At the MACE-MPA-0+D3(BJ) (machine-learned potential) level, a phosphorus dopant on a silicon site in Ge5Si [P3m1, No. 156] (1/4 substitution) shows a substitution energy of 0.01 eV.